Calculated properties

| crystal | space group | theory | average volume per atom [Å3/atom] |
|---|---|---|---|
| orthorhombic ZrIrSi | Pnma | MACE-MPA-0 (machine-learned potential) | 16.4 |
| cubic TiMnCo$_4$ | F$\bar{4}$3m | MACE-MPA-0 (machine-learned potential) | 12.3 |